Calculated properties

Q: What does rev-vdW-DF2 give for the band of the antisymmetric deformation of CH3 bonded to Si (6 modes per cell) at the reacting site after the step N-H* + SiMe3(NMe2) → N-SiMe3* + HNMe2 on aminated monoclinic HfO₂(001) with 3.8 bridging NH₂ and 3.8 bridging OH per nm² (cell area 1.1 nm²) (remark: such values missed their lab check in r2SCAN+rVV10; the product may have lower forms)?
A: The intensity-weighted centroid of the harmonic frequencies is 1418 cm⁻¹.

Task: estimate the LAK ΔSCF on r2SCAN geometries result for an O atom (neighbours In at 2.02 Å (which has 4 O), In at 2.09 Å (5 O), In at 2.16 Å (5 O); 2.61 Å from the defect) at an O vacancy (charge 0; the missing O was bonded to 1 In, 1 Ga and 1 Zn; nearest metals Zn at 1.6 Å, Ga at 1.6 Å, In at 2.2 Å, Ga at 3.2 Å and Ga at 3.7 Å) in a-InGaZnO (In:Ga:Zn = 3:2:1) (remark: not checked against measurements; a learned potential made the glass).
Answer: O 1s core-level binding energy shift relative to the O average in the defect-free film -0.18 eV

Q: What does HSE06 hybrid DFT give for interstitial O near the interface of Al2O3 on Al0.25Ga0.75N(0001) (5.9 Å into the Al0.25Ga0.75N from interface 1, the Ga face, (0001), of Al0.25Ga0.75N against Al2O3, bonded to 1 Al + 3 Ga at charge +2, bonded to 1 Al + 2 Ga at charge -2) (remark: one site in one model; a metastable level; this method missed its lab check; includes rebonding)?
A: The ε_vert(-1→0) − E_VBM(Al₀.₂₅Ga₀.₇₅N) is 0.74 eV, the lattice relaxation energy following the vertical -1 → 0 transition is 2.79 eV and the mass-weighted atomic displacement on charge capture or emission, ΔQ (0/-1) is 9.4 amu^½ Å.

Q: What does HSE06 hybrid DFT give for a chlorine dopant on a carbon site next to a nitrogen dopant on a carbon site (Cl_C–N_C) in 4H-silicon carbide (space group P6₃mc) (most favourable atomic arrangement for each defect charge) (remark: not checked against measurements)?
A: The ΔV_rel (q = +2, EF = EV) is 11.5 Å3, the ΔV_rel (q = +2, EF = EC) is 12.2 Å3, the ∂E^f/∂ε_biax, (001) plane, tensile ε > 0, q = +2, EF = VBM is -376 meV/%, the dE_f/dε for uniaxial stress ∥ [100] (ε > 0 in tension, q = +2, EF = E_VBM, min. over orientations) is -287 meV/% and the max. dE_f/dε over orientations (uniaxial stress ∥ [100], tensile ε > 0, q = +2, EF = E_VBM) is -65 meV/%.

Task: estimate the HSE06 on r2SCAN+rVV10 geometries result for Ga-doped antipolar orthorhombic Pbca Hf₀.₂₅Zr₀.₇₅O₂ with 6.25% Ga on the cation sites and 1.56% charge-compensating O vacancies on the O sites (cell and ions relaxed to zero stress, single Zr₂₃Hf₇Ga₂O₆₃ SQS cell) (remark: not checked against measurements).
Answer: highest occupied state relative to that of the ferroelectric Pca2_1 phase (anion alignment) -0.03 eV and conduction band minimum relative to that of the polar Pca21 phase (aligned at the anions) 0.07 eV

Task: estimate the r2SCAN meta-GGA result for a Zn atom (bonded to 4 O; 3.63 Å from the defect) at an O vacancy holding one H (charge +1; as H on metal; the missing O was bonded to 1 Ga and 3 Zn; nearest metals Ga at 1.7 Å, Zn at 2.0 Å, Zn at 2.3 Å, Zn at 2.4 Å and Zn at 3.4 Å) in amorphous Ga-Zn-O with Ga:Zn = 1:5 (remark: not checked against measurements; a learned potential made the glass; without the cell's charged background, about 0.2 eV higher per unit of positive charge; with the core hole its sign may differ).
Answer: Zn 1s binding energy shift without final-state effects, relative to the Zn average in the defect-free film -0.18 eV and initial-state zinc 1s core-electron binding energy minus that of the same atom without the defect 0.03 eV

Q: What does r2SCAN ΔSCF on r2SCAN+rVV10 geometries give for a surface Si atom (bonded to 3 N, and to N of the adsorbate; 0.2 Å below the adsorbate-free surface's top heavy atom; one of 3 alike) beside intact adsorbed Zr(NEtMe)4 on bare β-Si₃N₄ (0001) surface (surface coverage 0.67 nm⁻²) (remark: its lab check passed, but had no case like this; the surface is metastable, as it has a lower form; partly dissociated, with a bond stretched by over 18%)?
A: The Si 2p3/2 BE (vs. E_vac of the adsorbate-free surface, one-point calibration to experiment) is 107.07 eV, the binding energy offset of the silicon 2p3/2 photoemission peak from the substrate's own peak is 0.26 eV, the Si 2p3/2 XPS shift due to initial-state effects, measured from the substrate's own peak is 0.34 eV and the relaxation contribution to the Si 2p3/2 chemical shift with respect to the substrate peak is -0.08 eV.

Q: What does PBE0-D3(BJ)//ωB97X-D3(BJ) give for the insertion SiCl₄(g) + GeH₂(g) → GeH₂ClSiCl₃(g)?
A: The enthalpy change of the reaction at 298 K is -167.1 kJ mol⁻¹.

Q: What does HSE06 + a hydrogenic model with r2SCAN's band mass give for a scandium dopant on a zinc site (Sc_Zn) in ordered Mg₀.₁₂₅Zn₀.₈₇₅Se (space group F4̄3m) (ordered compound, not a random alloy, Wyckoff site 4b, 4 × Se at d_avg = 2.47 Å) (remark: less sure for a partly filled d or f shell; the host's gap may be too narrow; this method missed its lab check)?
A: The (1+/0) charge transition level above the VBM is 2.47 eV and the donor ionization energy (1+/0) is 0.02 eV.

Task: estimate the r2SCAN meta-GGA result for missing oxygen atom in amorphous In-Ga-Sn oxide with In, Ga and Sn in the atomic ratio 1:1:1 (12 sampled electron trap sites, EF at the CBM) (remark: a learned potential made the glass; not checked against measurements).
Answer: percentage of sites favoring the +2 charge state energetically 83 % and percentage of sites favoring the 0 charge state energetically 17 %

Q: What does r2SCAN on HSE06 geometries give for a hafnium dopant on a silicon site next to a phosphorus dopant on a silicon site (Hf_Si–P_Si) in α-quartz silica (charge 0, spin 1/2, about C1 symmetry, nucleus: Si with 4 O at 1.60 to 1.63 Å, 3.14 Å from the atom with the most spin) (remark: this charge is never the stable one; the isotropic part lacks core polarization)?
A: The ²⁹Si isotropic hyperfine coupling constant is -6.95 MHz and the b(²⁹Si) (A∥ = a + 2b) is -1.90 MHz.

Task: estimate the HSE06 on r2SCAN geometries result for the nearest metal to an H on metal at interstitial H (charge -1) in amorphous Ga-Zn-O with Ga:Zn = 1:1 (remark: such values missed their lab check; a learned potential made the glass; some sites include a lasting rearrangement of the glass; most sites probably have a lower form).
Answer: mean absolute ⁷¹Ga quadrupolar coupling constant C_Q over 9 sites where that atom is Ga 26.8 MHz, lowest absolute value of e²qQ/h (C_Q) for ⁷¹Ga among 9 such sites occupied by gallium 13.6 MHz, upper end of the range of unsigned ⁷¹Ga quadrupole couplings C_Q at 9 such gallium sites 39.2 MHz and std. dev. (1σ) of abs(C_Q) for ⁷¹Ga over 9 sites where the atom is Ga 10.2 MHz

Q: What does r2SCAN meta-GGA give for W in place of Al at the Σ = 7 (321) symmetric tilt grain boundary (tilt axis [1̄11]) in CsCl-type RuAl (Al substitutional site, 2.9 Å off the boundary plane, 1 solute/1.00 nm²) (remark: not checked against measurements)?
A: The E_seg relative to a substitutional site in bulk RuAl (negative if bound) is 0.19 eV.

Q: What does G0W0@ωB97X-D3(BJ)//ωB97X-D3(BJ) give for gaseous PMe2(OtBu) (name: (tert-butoxy)dimethylphosphine)?
A: The EB of occupied level 7 (numbered from the HOMO, degenerate levels grouped) is 13.2 eV, the EB of occupied level 8 (numbered from the HOMO, degenerate levels grouped) is 13.9 eV, the EB of occupied level 9 (numbered from the HOMO, degenerate levels grouped) is 14.1 eV, the EB of occupied level 10 (numbered from the HOMO, degenerate levels grouped) is 14.5 eV, the EB of occupied level 11 (numbered from the HOMO, degenerate levels grouped) is 14.8 eV and the EB of occupied level 12 (numbered from the HOMO, degenerate levels grouped) is 15.5 eV.

Q: What does PBE0-D3(BJ)//ωB97X-D3(BJ) give for the gas-phase dissociative ionization e⁻ + AlCl2(iPr-amd) → AlCl2 + iPr-amd⁺ (rearranged) + 2 e⁻ (iPr-amd: N,N'-diisopropylacetamidinato) (remark: not checked against measurements)?
A: The reaction threshold energy from thermochemistry at 0 K is 10.88 eV.

Q: What does HSE06 + transition-state theory with r2SCAN prefactors give for interstitial H in amorphous In-W oxide (In:W = 14:1) (156-atom sample no. 2) (remark: a learned potential made the glass; the activation energy is too high, to judge by measurements on In-Ga-Zn oxides)?
A: The log10 of the defect diffusivity in cm²/s, charge +1, 100 °C is -14.7, the log10 of the defect diffusivity in cm²/s, charge +1, 200 °C is -11.9, the log10 of the defect diffusivity in cm²/s, charge +1, 300 °C is -10.0 and the log10 of the defect diffusivity in cm²/s, charge +1, 400 °C is -8.7.

Q: What does r2SCAN+rVV10 give for Zn-doped rock-salt MgO (4 Zn replacing Mg in 16 formula units) (single quasi-random supercell, zero stress) (remark: not checked against measurements)?
A: The energy with respect to 0.75 rock-salt MgO + 0.25 wurtzite ZnO is 34.3 meV per formula unit.

Q: What does RPBE//rev-vdW-DF2 give for the reaction MoHCp(CO)3* → MoHCp(CO)2* + CO* on Mo(110) precovered with 11.4 O per nm² (surface cell area 1.75 nm²) (remark: a bond is so stretched that an adsorbate may be little more than its pieces; it may split as it lands; the layer has a lower arrangement that the search missed)?
A: The transition-state energy relative to the adsorbed reactant is 0.47 eV.

Q: What does LAK on r2SCAN geometries give for an O atom (bonded to 2 Ga and 1 Zn; 3.97 Å from the defect) at an O vacancy (charge 0; the missing O was bonded to 1 Ga and 2 Zn; nearest metals Ga at 1.5 Å, Zn at 1.5 Å, Zn at 2.1 Å, Ga at 3.2 Å and Zn at 3.4 Å) in amorphous Ga-Zn-O with Ga:Zn = 1:2 (remark: such values missed their lab check; a learned potential made the glass)?
A: The ¹⁷O quadrupole coupling constant (C_Q) is 4.56 MHz.

Task: estimate the HSE06 hybrid DFT result for a missing O atom near the interface of noncrystalline SiO₂ with the β-Ga₂O₃(2̄01) surface (3.0 Å into β-Ga₂O₃ from interface 2, site bonded to 4 Ga) (remark: one site in one model; one charge is only metastable; this method missed its lab check; includes rebonding).
Answer: vertical level above valence band of β-Ga2O3 (charge -1 to 0) 2.78 eV, lattice relaxation energy following the vertical -1 → 0 transition 1.60 eV and mass-weighted atomic displacement on charge capture or emission, ΔQ (0/-1) 13.8 amu^½ Å

Q: What does r2SCAN+rVV10 give for rock salt AlN with Mg on 8.33% of the cation sites and V on 4.17% of the cation sites (stress-free, one quasi-random Al42Mg4V2N48 cell)?
A: The CN_eff(N) is 5.9 and the mean bond distance of N to its bonded neighbours is 2.025 Å.

Task: estimate the rev-vdW-DF2 result for an ordered monolayer of the carboxylic acid C19H38O2 (R-COOH → RCOO* + ½ H2, R = octadecyl) on bare Co(0001) (remark: this kind of calculation missed its lab check).
Answer: grafting density giving the lowest per-molecule energy (of 3.81, 4.76 and 5.44) 3.81 molecules/nm²

Q: What does r2SCAN meta-GGA give for interstitial O near the SiO₂/Si(110) interface (4.8 Å from interface 1 in a-SiO₂, bonded to 2 Si for q = 0 and to 2 Si for q = -2) (remark: one site in one model; shallow levels aren't counted; the defect moves or rebonds away from this site; its depth differs with its charge)?
A: The stable charge q for EV ≤ EF ≤ EC of Si is -2 e.

Task: estimate the HSE06 ΔSCF result for an Al atom (bonded to 3 O at 1.71 to 1.75 Å and 1 N at 2.05 Å; bonded to the added N; 2.1 Å into the amorphous Al2O3 from the interface) at an O vacancy with 2 N in place of 2 O beside it (charge +6; 0.1 Å into the amorphous Al2O3 from the interface) in a stack of amorphous Al₂O₃ on an amorphous InGaZnO₄ substrate (remark: atoms' shifts narrowly missed their lab check; one small model of the interface; includes a wider rearrangement of the stack; an unsure alignment; atoms move off their sites; the frozen core made Al's shifts 12% off in test molecules).
Answer: ΔBE (Al 2p, same atom, with defect minus without) 2.67 eV

Task: estimate the r2SCAN+rVV10 on r2SCAN geometries result for the recoil ejection of Cl from the surface of a-Al₂O₃ with OH (reconstructed) + 3.6 HCl nm⁻² (kick along the outward normal to the Cl atom, which has no covalent bonds to the surface and is outermost, 1.11 nm² cell at 0 K) (remark: not checked against measurements; it's an ion on the surface but leaves neutral, so this includes moving an electron; a learned potential made the glass).
Answer: energy to remove a neutral Cl atom to infinity without relaxation 5.56 eV

Task: estimate the DD-RSH-CAM result for Cr on Al's site in Ga3AlP4 (space group P-43m) (an ordered alloy) (remark: this method missed its lab check).
Answer: maximum stable charge state 1 e and lowest thermodynamically stable charge state -1 e

Q: What does rev-vdW-DF2 give for the reaction Ru(C2H5)(Cp)* → Ru(Cp)* + C2H5* on Ru(10-11) (remark: this method missed its lab check; an adsorbate's ring lies on the surface, and has nearly left its metal; the barrier may be too low, as DFT didn't follow the whole path; the barrier may be far too high, as the path may not begin at the reactant's lowest pose)?
A: The transition-state energy relative to the adsorbed reactant is 0.57 eV.

Task: estimate the transition-state theory on HSE06-D3(BJ)//r2SCAN+rVV10 with a ωB97M-V cluster correction result for the etch step (*Ge)2(*GeH)Ge(OH) + HF(g) → (*Ge)(*GeH)GeF(OH) + *GeH (HF breaking the Ge-Ge back bond) on (100) germanium with a 2×1 dimer reconstruction and every dimer atom singly H-terminated (1.28 nm² surface cell) (remark: r2SCAN+rVV10 missed its lab check on barriers).
Answer: log10 of the elementary-step rate per free surface site in s⁻¹ from the gas at p = 1 Torr and T = 25 °C -20.2, log10 of the elementary-step rate per free surface site in s⁻¹ from the gas at p = 1 Torr and T = 250 °C -10.5, log10 of the elementary-step rate per free surface site in s⁻¹ from the gas at p = 1 Torr and T = 600 °C -5.3, log10 of the elementary-step rate constant in s⁻¹ from the adsorbed state at T = 25 °C -19.4, log10 of the elementary-step rate constant in s⁻¹ from the adsorbed state at T = 250 °C -5.8 and log10 of the elementary-step rate constant in s⁻¹ from the adsorbed state at T = 600 °C 1.5

Q: What does PBEsol on r2SCAN+rVV10 geometries give for the 8-formula-unit SrZrO₃ perovskite supercell with 6 Hf substituted for Zr (single SQS cell, stress σ = 0, SG P21/m, pseudocubic setting with a ≤ b ≤ c) (remark: not checked against measurements)?
A: The average a-axis dynamical effective charge of zirconium is 5.96 e, the mean Born charge of zirconium in the b direction is 5.73 e, the ⟨Z*cc⟩ of Zr is 5.84 e, the average a-axis dynamical effective charge of oxygen is -2.75 e, the mean Born charge of oxygen in the b direction is -2.76 e and the ⟨Z*cc⟩ of O is -2.76 e.

Q: What does r2SCAN+rVV10 give for a short-circuited SrRuO₃/PbTiO₃/SrRuO₃ (001) capacitor with a tetragonal P4mm film and RuO₂-terminated electrodes (17 cation planes thick, ending in PbO, cubic perovskite SrRuO3 strained to fit the film, abrupt single-domain model, with Ca in place of all the outermost cations at its top interface, at the top electrode) (remark: this method missed its lab check; sensitive to spin; a band edge is near the Fermi level in r2SCAN+rVV10, so carriers may spill into the film; includes any change in the interface's bonding)?
A: The electron barrier change ΔΦn upon polarization switching (away from the electrode minus toward it) is 1.55 eV and the effective screening length is 0.114 Å.

Q: What does r2SCAN+rVV10 give for the etch step (*Si)(*SiH)2SiF + H2O2(g) → (*SiH)2SiF(OH) + *Si(OH) (H2O2 breaking the Si-Si back bond) on Si(110) with a monolayer of H (one on each outermost Si atom) (1.25 nm² surface cell) (remark: not checked against measurements)?
A: The reaction energy ΔEr (product relative to isolated reactants) is -4.86 eV.

Task: estimate the r2SCAN+rVV10//rev-vdW-DF2 result for the reaction Cu(iPr-amd)* → Cu* + iPr-amd* on Al-terminated θ-CuAl2(001) precovered with 5.5 C2H5 per nm² (1.83 nm² cell, iPr-amd: N,N'-diisopropylacetamidinate) (remark: the same calculation in rev-vdW-DF2 missed its lab check on clean surfaces' barriers; the surface itself rearranges; the layer rearranges into a higher form than its reference, and a lower one may exist).
Answer: transition-state energy referenced to the vapor-phase reactant -1.64 eV and ΔETS relative to the clean surface (gas-phase reference for both) 2.30 eV